With HSE06, we obtain for YFeSbO6 [C2] a computed bandgap energy of 2.24 eV.

With r²SCAN+rVV10, we obtain for alpha-Bi2O3 [P21/c] a maximum acousto-optic figure of merit M2 for longitudinal waves of 43.19 10⁻¹⁵ s³/kg, a max. Brillouin FOM (n⁷p²/ρv) of 931 10⁻⁹ m² s/kg, an orientation-averaged dn/dp of 18.10 10⁻³ per GPa and a highest photoelastic stress coefficient of 20.9 per TPa.

With r²SCAN with the coupling to phonons, we obtain for Ti5Sc3N8 [No. 166] a Sommerfeld coefficient γ (r2SCAN, SOC-corrected where applicable) of 20.52 mJ/(mol K²).

Calculations on PtFeSbO6 [No. 163] with Boltzmann equation in r²SCAN+U (remark: without scattering by spins) yield a r2SCAN+U Boltzmann-transport phonon thermal conductivity anisotropy factor (highest/lowest direction) at T = 300 K of 1.53, a lattice thermal conductivity along the least conductive direction at 300 K (BTE, r2SCAN+U) of 10.10 W/m·K and an isotropically averaged lattice contribution to the thermal conductivity at 300 K (DFT+U, r2SCAN functional) of 13.6 W/m·K.

Calculations on VMg4O5 [No. 87] with r2SCAN yield an avg. screening shift (O 1s) of 2.18 eV.

With r2SCAN, we obtain for VTiC2 [No. 166] a density ρ of 5.39 g/cm3, a cohesive energy of 6.91 eV per atom and a DOS at the Fermi level of 0.40 per eV per atom.

With r2SCAN, we obtain for RuTeSe [No. 198] a B0 of 131 GPa.

Calculations on Cu4SrAs2 [No. 166] with r²SCAN+rVV10 yield a density ρ of 7.03 g/cm3, a cohesive energy of 3.93 eV per atom and a DOS at the Fermi level of 0.22 per eV per atom.

With r²SCAN+rVV10, we obtain for ScNbNi2Sn2 [I-42d] a net spin moment of 0.00 μB/atom.

With r2SCAN, we obtain for CoBe2 [I4/mmm] a density ρ of 5.13 g/cm3, an E_hull (compound itself excluded from the hull) of 27 meV per atom, a cohesive energy of 4.30 eV per atom and a DOS at the Fermi level of 0.28 per eV per atom.

With r²SCAN+rVV10, we obtain for magnetoplumbite-type strontium dodecaaluminate(10-10) a VBM depth below vacuum of 5.69 eV.

Calculations on Sn4TiHf3O12 [No. 6] with MPB, on r²SCAN with the gap of HSE06 yield a min. pitch of two adjacent waveguides operating at 633 nm of 781 nm.

Calculations on SnRb4S4 [No. 218] with HSE06 yield an ω_max(Γ) in HSE06 without LO-TO splitting of 366 cm⁻¹, a Raman scattering efficiency of the strongest peak in the 150–450 cm⁻¹ range (HSE06) of 166.9 10⁻⁹ per cm and steradian, a HSE06 Raman efficiency summed over all non-longitudinal modes between 150 and 450 cm⁻¹ of 359.8 10⁻⁹ per cm and steradian, an area of the most intense Raman band in the 150–450 cm⁻¹ range as a percentage of the full-spectrum area (HSE06) of 30 % and a HSE06 phonon frequency ω of the strongest Raman-active mode with 150 < ω < 450 cm⁻¹ of 348 cm⁻¹.

With r2SCAN, we obtain for LuSb3O6 [No. 148] a heat of formation of -1.95 eV per atom.

With r2SCAN, we obtain for La4AuTe3 [Pm-3m] a density ρ of 7.05 g/cm3, a cohesive energy of 4.79 eV per atom and a DOS at the Fermi level of 0.83 per eV per atom.

With r²SCAN+rVV10, we obtain for Pb2AsI [No. 166] a MFP below which phonons contribute 50% of κ_lat at 300 K (r²SCAN, BTE) of 13.7 nm and a 4ph scattering rate Γ_4ph normalised by the total rate for heat-carrying modes at 300 K (BTE with r2SCAN force constants) of 17.0 %.

Calculations on SnGeO4 [Cmmm] with r²SCAN+rVV10 yield a computed bandgap energy of 1.89 eV.

Calculations on VZn2BiO6 [No. 62] with r²SCAN+rVV10 yield an atomic volume of 12.9 A^3/atom.

With HSE06, we obtain for CdCu2SiSe3S [No. 8] a computed min. direct gap of 1.69 eV, a density ρ of 5.10 g/cm3 and an E_hull (compound itself excluded from the hull) of 6 meV per atom.

With r2SCAN, we obtain for Ag2B2SeS3 [C2] an average sound velocity vm of 2.56 km s⁻¹, a max. P-wave velocity VP over all directions of 5.43 km s⁻¹, a lowest elastic wave velocity along any direction of 1.92 km s⁻¹, a polycrystalline acoustic impedance of 25.4 MRayl and a minimum lattice thermal conductivity at 300 K (Cahill model) of 0.74 W/m·K.

Calculations on CuGeAsSe [No. 31] with HSE06 yield a computed min. direct gap of 0.35 eV, a density ρ of 5.48 g/cm3 and an E_hull (compound itself excluded from the hull) of -23 meV per atom.

Calculations on CuAlSiSe4 [I-4] (temperature: 300) with Boltzmann equation in r²SCAN yield a direction-averaged lattice contribution to the thermal conductivity at 300 K from Boltzmann transport theory at the r2SCAN level of 6.04 W/m·K, a lattice thermal conductivity along the least conductive direction at 300 K (BTE, r2SCAN) of 5.46 W/m·K, a max-to-min anisotropy ratio of the phonon thermal conductivity at 300 K from r²SCAN BTE calculations of 1.32 and a mean relative spectral width of the phonon modes at 300 K from Boltzmann transport theory at the r²SCAN level of 1.43 %.

With DD-r²SCANH with spin-orbit coupling, we obtain for VNbO5 [No. 9] a computed bandgap energy of 4.35 eV.

Calculations on silicon(II) sulfide (SiS) [No. 36] with HSE06 yield a computed min. direct gap of 1.14 eV.

With r2SCAN, we obtain for Ti5Ge2C3 [R-3m] a density ρ of 5.51 g/cm3, an E_hull (compound itself excluded from the hull) of -2 meV per atom, a cohesive energy of 6.33 eV per atom and a DOS at the Fermi level of 0.27 per eV per atom.

Calculations on Ba2S3 [No. 109] with HSEsol yield a computed bandgap energy of 2.53 eV.

With r²SCAN with independent particles and HSE06's gap, at 589 nm, we obtain for KTaOBr4 [C2] a refractive-index anisotropy Δn at 589 nm (when below the direct energy gap) of 0.185 and a sub-direct-gap refractive index n(589 nm) of 2.10.

Calculations on pyrite-type palladium diantimonide with isotropic Eliashberg theory in r²SCAN yield a superconducting critical temperature Tc (isotropic Migdal–Eliashberg, r2SCAN) of 0.0 K. In experiments on it, the superconducting temperature is 1.25 K.

Calculations on Gd2SrO4 [No. 62] with HSE06 yield a computed bandgap energy of 5.07 eV.

Calculations on NaGe3SbTe5 [No. 160] with r²SCAN+rVV10 yield an atomic volume of 28.5 A^3/atom.

Calculations on Zn2GeS4 [I-4] with HSE06 with spin-orbit coupling where it matters, averaged at 300 K, over all directions yield an average effective mass of holes with the HSE06 hybrid functional of 0.89 mₑ.

Calculations on PrAsSe [No. 129] (gap: HSE06) with Meep, on r²SCAN+rVV10 yield a mask's best-focus shift between two pitches of 8.1 nm and a contrast for dense lines and spaces on the mask of 92.9 %.